otherwise H-terminated Si(110), reaction Sb(CH3)3(g) → Sb(CH3)2* + CH3* (dissociative adsorption) at two bonded surface atoms (bare Si and bare Si), 1.25 nm² cell by r2SCAN+rVV10 (remark: not checked against measurements) → adsorption energy before reaction, E(adsorbed) − E(separated) -1.34 eV, product energy referenced to the separated reactants -2.68 eV
α-cristobalite SiO2(101) with 4.9 single silanols per nm², etch step (*O)3Si(OH) + HCl(g) → (*O)3SiCl + H2O(g) (HCl replacing OH), 1.63 nm² cell by HSE06-D3(BJ)//r2SCAN+rVV10 (remark: not checked against measurements) → E_ads of the reactant prior to reaction (more negative = stronger binding) -0.45 eV, reaction energy at infinite separation of both reactants and products 0.19 eV, energy of reaction at the most favorable site found, from isolated reactants to desorbed products 0.10 eV, reaction energy before product desorption, relative to the separated reactants -0.17 eV, E_des of the gaseous product 0.36 eV